Simulation summary

Crystal & Symmetry & System & Method & Remark & Result \\
\hline
Ta5VN10 & Amm2 & - & r2SCAN & - & hole mass (harmonic mean over directions) 0.514 m_e \\
Ag2PbBr4(110) slab & C2/m & t_film = 4.2 Å & r2SCAN & - & calculated band gap 1.88 eV \\
Ca2Ga3Al & Cm & (010) surface, 4.5 Å film & r2SCAN & doubtful & density of states within about 0.2 eV of the Fermi level 0.814 states/eV per atom \\
Sr2FeTaO6 & Fm-3m & neutral H_i, cell size N_atoms = 30 & PBEsol+DMFT & not the ground state & largest lasting moment of a d shell in the paramagnet 4.707 μB; largest instantaneous moment of a d shell 4.735 μB \\
MgCo3Al2 & - & (110) film, about 8 Å thick, with In for the outermost Al & PBEsol & - & density of states within about 0.2 eV of the Fermi level 1.165 states/eV per atom; spin polarisation near the Fermi level -62.59 %; largest spin moment on one atom 0.796 μB \\
BaGa(100) slab & I4/mmm & t_film = 14.6 Å & SevenNet-0 (machine-learned potential) & - & surface energy 0.35 J/m2 \\
V3P & I-4 & - & PBEsol & - & elastic constant C33 387.9 GPa; elastic constant C44 105.6 GPa; Poisson's ratio (Hill average) 0.295; longitudinal speed of sound in a polycrystal 7.670 km/s; transverse speed of sound in a polycrystal 4.136 km/s; elastic Debye temperature 592.5 K \\
ordered SrGa1.5Al2.5 & C222 & - & HSE06 & - & density of states within about 0.4 eV of the Fermi level 0.211 states/eV per atom \\
Hf2Sn & I4/mmm & - & r2SCAN & - & formation energy -0.33 eV/atom \\
ordered Cd0.8Hg0.2S & Imm2 & - & WC & - & transverse speed of sound in a polycrystal 1.707 km/s; elastic Debye temperature 196.1 K \\
BaMgAg2In2 & P-3m1 & - & PBEsol & - & bulk modulus 48 GPa \\
CrMn2Co & P4/mmm & neutral Mn_Co, 32-atom cell, μ_i = μ_i(pure element) & PBEsol & doubtful & formation energy 0.54 eV \\
CrB-type YGe(110) slab & - & t_film = 11.8 Å & HSE06 & doubtful: it includes the strain energy of another functional's geometry & surface energy 1.62 J/m2 \\
La2GeMoO8 & I-4 & neutral Ge vacancy, 48-atom cell & DD-RSH-CAM & - & calculated widest gap near the Fermi level 4.371 eV; calculated gap between filled and empty levels 4.371 eV; net spin moment of the cell 4 μB; largest spin moment on one atom 0.877 μB \\
MnFe2Si & Fm-3m & Be_Mn, 1/8 substitution & r2SCAN & - & density of states within about 0.4 eV of the Fermi level 0.750 states/eV per atom; spin polarisation near the Fermi level 54.92 %; net spin moment of the cell 27.19 μB; largest spin moment on one atom 2.845 μB \\
CaOCl & - & free-standing 2D crystal & HISS & - & electron affinity 2.85 eV \\
Y3Al4Ge2 & P31m & Sb_Ge, 1/6 substitution & HSE06 & - & substitution energy 0.25 eV \\
PdSnSe4 & C2/m & sheet, 2 layers & r2SCAN+D3(BJ) & - & electron affinity 5.13 eV \\
ZrCr5MoP4 & Amm2 & - & SevenNet-l3i5 (machine-learned potential) & doubtful: the cell and its end members may not have kept one structure & energy of mixing from ZrCr6P4 and ZrMo6P4 in the P-6m2 structure 0.095 meV/atom \\
Ca2Pd2Si & Fdd2 & neutral Vac_Si, cell size N_atoms = 30 & r2SCAN+SOC & - & density of states within about 0.4 eV of the Fermi level 0.360 states/eV per atom \\
trigonal Na3InCl6 & P-31c & Te substituting for Cl, 1 in 24 & HISS & doubtful & calculated widest gap near the Fermi level 1.974 eV \\
Fr4Mg2Se3S & Cm & - & HSE06 & - & mean distance from S to its 2 nearest neighbours 2.472 Å; mean distance from Se to its 2 nearest neighbours 2.613 Å \\
Fe3RhCo2(110) slab & P4/mmm & t_film = 6.0 Å & r2SCAN & - & magnetic moment 2.28 μB/atom \\
RuNi(11-20) slab & P3m1 & t_film = 5.3 Å & HISS & - & density of states within about 0.2 eV of the Fermi level 0.297 states/eV per atom; spin polarisation near the Fermi level -0.21 %; largest spin moment on one atom 2.200 μB \\